formula  system  method  remark  ¹⁷O quadrupole coupling constant (C_Q) [MHz]  quadrupole asymmetry parameter η
low-density a-InGaZnO4 (ρ = 5.24 g/cm³)  O atom (bonded to 2 In and 2 Zn; 3.83 Å from the defect) at an O vacancy (charge +2; the missing O was bonded to 1 In, 1 Ga and 1 Zn; nearest metals Zn at 2.2 Å, Ga at 3.0 Å, Zn at 3.4 Å, In at 3.4 Å and Zn at 3.4 Å)  r²SCAN  such values missed their lab check; a learned potential made the glass; the structure isn't a minimum in HSE06; includes a lasting rearrangement of the glass  2.49  0.86